First-principles data

Q: What does HSE06 hybrid DFT give for HgPbSe2 (P-4m2)?
A: The volume is 34.6 Å³ per atom.

Q: What does r2SCAN meta-GGA give for As2 Cs1 Ta1 (I4̄2d) (remark: doubtful: the gap is so narrow that the bands may be inverted)?
A: The hole mass (harmonic mean over directions) is 0.190 m_e.

Q: What does DFT (PBEsol) give for TaNO (C2/m) (-2.4% biaxial strain in the (001) plane)?
A: The static permittivity is 31.2.

Task: estimate the DFT-LDA result for Ga2 O4 Sc1 Se2 Y1 (I4mm) (remark: doubtful: it includes the strain energy of another functional's geometry).
Answer: energy of mixing from YGaO2Se and ScGaO2Se in the P4mm structure 1.282 meV/atom

Task: estimate the PBEsol+SOC result for Hf1 S4 Sr2 (I4/mmm).
Answer: calculated smallest direct gap 0.701 eV

Q: What does optB86b-vdW give for Nb4 Ta3 (I4/mmm)?
A: The density of states within about 0.2 eV of the Fermi level is 1.521 states/eV per atom.

Task: estimate the DFT (PBEsol) result for Al1 Cu1 In1 Zr1 (Pmmm) (remark: without LO-TO splitting).
Answer: top optical phonon 329 cm⁻¹

Task: estimate the HSE06 hybrid DFT result for Ca1 Mn1 P2 V1 (I4̄m2) (remark: doubtful: it includes the strain energy of another functional's geometry).
Answer: energy of formation -0.81 eV per atom

Task: estimate the DFT (PBEsol) result for BaHfS3 (Cmmm) (remark: doubtful).
Answer: hole mass (harmonic mean over directions) 0.483 m_e

Task: estimate the vdW-DF3-opt2 result for Mo1 Pd1 Ti1 (P4/nmm) (on the lattice of VMoPd).
Answer: calculated band gap 0.00 eV

Task: estimate the DFT-LDA result for Ag1 Bi1 Br6 Li2 (R3) (+3% biaxial strain in the (0001) plane, other dimensions held).
Answer: calculated smallest direct gap 2.620 eV

Task: estimate the r2SCAN meta-GGA result for Hf1 Sr2 Te4 (Pbam).
Answer: lowest optical phonon at the zone centre (negative if imaginary) 13.82 cm⁻¹